1. a shorted capacitor of polar (Pca21) Hf0.5Zr0.5O2 (001) between Ti-ended TiN(111) electrodes, 8 cation planes thick, ordered alloy, at +1% biaxial strain, rock-salt TiN strained to fit the film, abrupt single-domain model, polarization counted from cubic fluorite, at the interface that the polarization points toward: r2SCAN+rVV10 (remark: not checked against measurements; the film reconstructed here) areal density of contacts between hafnium in the film and titanium in the electrode 11.1 per nm², length of the shortest contact between hafnium in the film and titanium in the electrode 2.87 angstrom, mean contact distance between the film's hafnium and the electrode's titanium atoms 3.22 angstrom